Computed values

HSE06 hybrid DFT run on monoclinic HfO2 [P2_1/c], complex of a W substitutional on Hf and a Sc substitutional on Hf (W_Hf–Sc_Hf), charge -1, spin 1, about C1 symmetry finished: net spin on all the Hf atoms = 0.06 electrons, net spin on all the O atoms = 0.42 electrons, net spin on all the Sc atoms = 0.00 electrons, net spin on all the W atoms = 1.51 electrons
DD-r2SCAN run on β-Si3N4 [P63/m], Ge on Si's site next to P on Si's site, net spin 1 μB at charge 0 and 0 μB at charge -1, in a metastable form at charge -1 (remark: one charge is never the lowest (negative U)) finished: mass-weighted displacement ΔQ between the charge states (0/-1) = 2.98 amu^½ Å, largest displacement of an atom between the charge states (0/-1) = 0.48 Å
r2SCAN on r2SCAN+rVV10 geometries run on OH-terminated amorphous Al2O3 (7.2 OH nm⁻²), C atom (bonded to N and 3 C; one of 2 alike) of intact adsorbed W(NtBu)2(NMe2)2, coverage 0.45 per nm² (remark: one small patch, and a learned potential made the glass; the surface is metastable, as it has a lower form; at best metastable, as a reacted form is lower) finished: Bader charge of C (ground state) = 0.47 e, Bader charge of C (with the core hole, counting its charge) = -0.65 e, adsorbate's gain of Bader electrons with the core hole (which overstates the charge transfer) = 0.10, range of the initial-state C 1s shifts over the like atoms (highest less lowest) = 0.28 eV
RPBE//r2SCAN+rVV10 run on clean Ge(111)-2×2 adatom surface, reaction SnCl4(g) → SnCl3* + Cl* (dissociative adsorption; SnCl3 goes to the Ge rest atom and Cl to the Ge adatom) at an adatom and the nearest rest atom (bare Ge and bare Ge), 1.66 nm² cell (remark: r2SCAN+rVV10 missed its lab check on barriers) finished: activation barrier (from the adsorbed state) = 0.04 eV, transition-state energy (relative to the separated reactants) = -0.03 eV, reverse barrier = 1.01 eV
r2SCAN-D4/SMD//B3LYP-D4 run on aqueous Hf–N bond cleavage by H2O2 (O–O bond intact) in the HfF3-NH2 cluster model of an oxidized hafnium nitride surface, 3 further explicit waters, etchant at 1 mol/L, a path on which the metal first binds the new group (remark: this method missed its lab check; the metal has fewer neighbors than in many solids, so may react far more easily than its film; the metal may hold too few waters; ωB97M-V's barriers on metals are below measured ones) finished: Gibbs energy barrier at 25 °C (largest rise from the reactants or any minimum reached first) = 44.9 kJ/mol, log10 of the Eyring rate per bond in s⁻¹ (25 °C, 1 mol/L of etchant) = 4.9
optB86b-vdW on r2SCAN geometries run on V2N [P-31m], Ta migration by the vacancy mechanism, on V's site, paired with a vacancy of V, rich limits set by the pure elements or spontaneous vacancies, ignoring other compounds (remark: the same calculation in r2SCAN missed its lab check; diffusion in real samples may be far faster) finished: activation energy of diffusion with equilibrium vacancies (V-rich) = 5.42 eV, activation energy of diffusion with equilibrium vacancies (N-rich) = 3.78 eV
r2SCAN meta-GGA run on amorphous Ga2O3, 72 Ga atoms, defect-free, quenched sample 6 (remark: not checked against measurements; a learned potential made the glass) finished: mean initial-state Ga 1s binding-energy shift (of the 37 bonded to 4 O, relative to the mean of all) = 0.08 eV, mean initial-state Ga 1s binding-energy shift (of the 31 bonded to 5 O, relative to the mean of all) = -0.06 eV, mean initial-state Ga 1s binding-energy shift (of the 4 bonded to 6 O, relative to the mean of all) = -0.29 eV
r2SCAN meta-GGA run on V_O–H complex near the a-HfO2/a-SiO2 interface, 0.8 Å into the amorphous SiO2 from interface 1 (remark: one site in one model; a nearby site is lower; a lower state of another sort isn't counted; the passivant doesn't stay bonded at the defect; not checked against measurements) finished: binding energy (positive if bound) relative to interstitial H 4.0 Å into the amorphous SiO2 (Fermi level at the VBM of amorphous HfO2) = 0.42 eV